Compound	Symmetry	Case	Theory	Surface energy γ [J/m^2]
wolframite InNbO4	-	(1 1 -1) surface, O termination above O and O	r2SCAN meta-GGA	0.99
tetragonal ScZrMoO6	P42nm	(1 1 0) surface, O termination above 2 O	r2SCAN+U	0.90
rhombohedral Gd6BiO12	R-3	(0001) surface, 3 O termination above 3 O and 3 Gd	r2SCAN meta-GGA	0.87
tetragonal Cu4TiS4	I-42m	(0 0 1) surface, Cu termination above 2 S	r2SCAN meta-GGA	0.35